DFT-PBEsol run on stepped Pt(100) surface with a single Mg adatom at a close-packed step (remark: the same calculation in r2SCAN+rVV10 missed its lab check on metal adatoms) finished: step-foot adsorption energy, E_ads = E(slab+atom) − E(slab) − E(atom) = -4.164 eV
RPBE run on single niobium adatom at an A-type step, with its square microfacet, on Os(0001) (remark: the same calculation in r2SCAN+rVV10 missed its lab check on metal adatoms) finished: step-foot adsorption energy, E_ads = E(slab+atom) − E(slab) − E(atom) = -7.613 eV
DFT-PBEsol run on stepped V(110) surface with a single Al adatom at a close-packed step (remark: the same calculation in r2SCAN+rVV10 missed its lab check on metal adatoms) finished: step-foot adsorption energy, E_ads = E(slab+atom) − E(slab) − E(atom) = -4.717 eV
r2SCAN+rVV10 run on a single Re adatom at a B step (with a triangular microfacet) of Re(0001) (remark: this method missed its lab check on metal adatoms) finished: step-foot adsorption energy, E_ads = E(slab+atom) − E(slab) − E(atom) = -7.068 eV
RPBE run on isolated Mg atom adsorbed at the B-type ledge of Ag(111) (triangular microfacet geometry) (remark: the same calculation in r2SCAN+rVV10 missed its lab check on metal adatoms) finished: step-foot adsorption energy, E_ads = E(slab+atom) − E(slab) − E(atom) = -1.512 eV
r2SCAN+rVV10 run on a single Co adatom at a close-packed step of Pd(100) (remark: this method missed its lab check on metal adatoms; the slab's magnetism may be an artefact) finished: step-foot adsorption energy, E_ads = E(slab+atom) − E(slab) − E(atom) = -4.668 eV
RPBE run on a single Cu adatom at a B step (with a triangular microfacet) of Mg(0001) (remark: the same calculation in r2SCAN+rVV10 missed its lab check on metal adatoms; the adatom is metastable, as it's lower once it enters or rearranges the surface) finished: step-foot adsorption energy, E_ads = E(slab+atom) − E(slab) − E(atom) = -2.765 eV
r2SCAN+rVV10 run on a single Ti adatom at a close-packed step of Nb(110) (remark: this method missed its lab check on metal adatoms; functionals disagree on its spin; the slab's magnetism may be an artefact) finished: step-foot adsorption energy, E_ads = E(slab+atom) − E(slab) − E(atom) = -4.956 eV
r2SCAN+rVV10 run on isolated Ni atom adsorbed at the B-type ledge of Cu(111) (triangular microfacet geometry) (remark: this method missed its lab check on metal adatoms) finished: step-foot adsorption energy, E_ads = E(slab+atom) − E(slab) − E(atom) = -3.903 eV
DFT-PBEsol run on single gold adatom at an A-type step, with its square microfacet, on Zr(0001) (remark: the same calculation in r2SCAN+rVV10 missed its lab check on metal adatoms) finished: step-foot adsorption energy, E_ads = E(slab+atom) − E(slab) − E(atom) = -5.174 eV
RPBE run on single platinum adatom at an A-type step, with its square microfacet, on Al(111) (remark: the same calculation in r2SCAN+rVV10 missed its lab check on metal adatoms; the adatom is metastable, as it's lower once it enters or rearranges the surface) finished: step-foot adsorption energy, E_ads = E(slab+atom) − E(slab) − E(atom) = -6.563 eV
r2SCAN+rVV10 run on single manganese adatom at an A-type step, with its square microfacet, on Ni(111) (remark: this method missed its lab check on metal adatoms) finished: step-foot adsorption energy, E_ads = E(slab+atom) − E(slab) − E(atom) = -4.202 eV
DFT-PBEsol run on isolated Co atom adsorbed at the B-type ledge of Au(111) (triangular microfacet geometry) (remark: the same calculation in r2SCAN+rVV10 missed its lab check on metal adatoms) finished: step-foot adsorption energy, E_ads = E(slab+atom) − E(slab) − E(atom) = -4.084 eV